Computed values

Crystal	Space group	Method	Result
Ti11Ba4O26	P1, no. 1	r2SCAN meta-GGA	formation energy -3.4 eV per atom
In2Cu9Zr	R-3m, no. 166	r2SCAN meta-GGA	mean Bader charge (Zr) 1.66 e; mean Bader charge (Cu) -0.26 e; mean Bader charge (In) 0.32 e